* Ba2Cu3Si5 (Ibam): DFT-r2SCAN heat of formation -0.26 eV per atom